Calculated properties

crystal  symmetry  system  functional  remark  mean atomic volume [Å³ per atom]
Pb6S3SeTe2  C2/m  +0.8% uniaxial strain along [100]  PET-OMAD-S (machine-learned potential)  -  29
SiGe₂C  P3m1  -  vdW-DF  doubtful: it relaxed to a cell whose proportions differ from the given one's by over 8%  20